Computed values

At the r2SCAN+D3(BJ) level, BaCu2Bi4 in Cmmm shows a longest distance from Cu to its first shell of neighbours of 2.543 Å.
According to GGA-PBEsol, CoPt2Cu3 in Pmmm has a longest distance from Cu to its first shell of neighbours of 2.712 Å.
At the r²SCAN level, Ca2Cu3PdGe2P2 in C2 (+2.4% biaxial strain in the (001) plane) shows a longest distance from Cu to its first shell of neighbours of 2.485 Å and a strain normal to the (001) plane of -2.101 %.
According to r²SCAN, monoclinic Ni<sub>2</sub>AgCu<sub>5</sub> in #12 (uniaxially strained by +3% along [001]) has a longest distance from Cu to its first shell of neighbours of 2.672 Å and a mean transverse strain of -0.924 %.
At the r²SCAN level, monoclinic Cu<sub>3</sub>Al<sub>5</sub> in #12 (P = 4 GPa) shows a longest distance from Cu to its first shell of neighbours of 2.765 Å and a change in volume of -3.227 %.
At the GGA-PBEsol level, tetragonal RhAl<sub>2</sub>Cu<sub>2</sub> in #83 ((001) biaxial strain, ε = -0.5%) (remark: doubtful) shows a longest distance from Cu to its first shell of neighbours of 2.836 Å.
According to r2SCAN+rVV10, Cu2Se3 in Cmcm (+2.4% biaxial strain in the (010) plane) has a longest distance from Cu to its first shell of neighbours of 2.704 Å and a strain normal to the (010) plane of -2.779 %.
At the r2SCAN+D3(BJ) level, CuInI4 in C2/m (at 8 GPa) shows a longest distance from Cu to its first shell of neighbours of 2.761 Å and a change in volume of -18.65 %.
At the r²SCAN level, orthorhombic Ba<sub>2</sub>CuO<sub>3</sub> in #71 ((001) biaxial strain, ε = -2.4%) shows a longest distance from Cu to its first shell of neighbours of 2.009 Å and a strain normal to the (001) plane of 1.980 %.
At the r²SCAN level, monoclinic Ir<sub>3</sub>AgCu<sub>4</sub> in #8 ((001) biaxial strain, ε = +0.5%) shows a longest distance from Cu to its first shell of neighbours of 2.812 Å and a strain normal to the (001) plane of -0.583 %.
At the r²SCAN level, orthorhombic V<sub>4</sub>CuNi<sub>3</sub> in #42 shows a longest distance from Cu to its first shell of neighbours of 2.657 Å.
At the HSE level, triclinic CuInSnTeSe<sub>3</sub> in #1 (uniaxially strained by +1.2% along [010]) shows a longest distance from Cu to its first shell of neighbours of 2.620 Å and a mean transverse strain of -0.438 %.
According to r²SCAN, orthorhombic Au<sub>2</sub>CuAlTe<sub>4</sub> in #39 (P = 0.5 GPa) has a longest distance from Cu to its first shell of neighbours of 2.554 Å and a change in volume of -0.838 %.
According to r²SCAN, orthorhombic RuCu<sub>3</sub>Al<sub>8</sub> in #21 ((010) biaxial strain, ε = +2.4%) has a longest distance from Cu to its first shell of neighbours of 2.648 Å and a strain normal to the (010) plane of -2.578 %.
According to r²SCAN, orthorhombic Zr<sub>3</sub>Ir<sub>2</sub>Cu in #65 (uniaxially strained by -1.5% along [001]) has a longest distance from Cu to its first shell of neighbours of 2.833 Å and a mean transverse strain of 0.594 %.
According to GGA-PBEsol, orthorhombic CoNiFeCu in #25 ((001) biaxial strain, ε = -1.5%) has a longest distance from Cu to its first shell of neighbours of 2.530 Å and a strain normal to the (001) plane of 1.402 %.